Calculated properties

According to SevenNet-0 (machine-learned potential), Fe2Co3Ni3 (Pmmm) (+4.5% biaxial strain in the (001) plane, other dimensions held) has an elastic strain energy of 47.92 meV per atom and an average in-plane normal stress (+ tensile, − compressive) of 14.48 GPa.

According to optB88-vdW, hcp Au (P63/mmc) ((11-20)-plane biaxial strain: +1%, cell clamped out of plane) has an elastic strain energy of 2.930 meV per atom and an average in-plane normal stress (+ tensile, − compressive) of 2.443 GPa.

At the LDA level, Ge7Si (Pmm2) ((001) biaxial strain, ε = -0.5%) shows an elastic strain energy of 0.625 meV per atom and an average in-plane normal stress (+ tensile, − compressive) of -0.921 GPa.

According to MACE-MPA-0 (machine-learned potential), CdMnO6Ti2 (R3) ((0001) biaxial strain, ε = +0.75%) has an elastic strain energy of 1.380 meV per atom and an average in-plane normal stress (+ tensile, − compressive) of 2.503 GPa.

At the rigid-ion Morse (force field) level, Ba2O6TiZr (P4/mmm) ((001) biaxial strain, ε = -2.25%) shows an elastic strain energy of 15.94 meV per atom and an average in-plane normal stress (+ tensile, − compressive) of -8.657 GPa.

At the r2SCAN level, PbSSnTe (Pmmn) (uniaxial [001] strain of +2.4%) shows an elastic strain energy of 1.837 meV per atom and a uniaxial stress (+ tensile, − compressive) of 0.796 GPa.

At the PBE level, InN4Sc3 (C2/m) ((001)-plane biaxial strain: -3%, cell clamped out of plane) (remark: doubtful) shows an elastic strain energy of 34.42 meV per atom.

At the GFN1-xTB (tight binding) level, GeN8Si4Zr (Pm) ((001) biaxial strain, ε = -2.4%) shows an elastic strain energy of 11.82 meV per atom and an average in-plane normal stress (+ tensile, − compressive) of -6.791 GPa.

At the MACE-MPA-0 (machine-learned potential) level, Mn2AuIn (P4/mmm) (+2% biaxial strain in the (110) plane) shows an elastic strain energy of 6.579 meV per atom and an average in-plane normal stress (+ tensile, − compressive) of 2.893 GPa.

According to MACE-MPA-0 (machine-learned potential), half-Heusler LuNiSb (F-43m) (+1.2% biaxial strain in the (111) plane) has an elastic strain energy of 3.509 meV per atom and an average in-plane normal stress (+ tensile, − compressive) of 2.256 GPa.

At the PET-OMat-S (machine-learned potential) level, Co4GeSi3 (P21) (+1.5% strain along [001], no Poisson relaxation) shows an elastic strain energy of 2.508 meV per atom and a uniaxial stress (+ tensile, − compressive) of 4.661 GPa.

At the PET-OMAD-S (machine-learned potential) level, TlSe-type GaInSe2 (I4/mcm) ((100) biaxial strain, ε = -1.5%) shows an elastic strain energy of 2.355 meV per atom and an average in-plane normal stress (+ tensile, − compressive) of -1.076 GPa.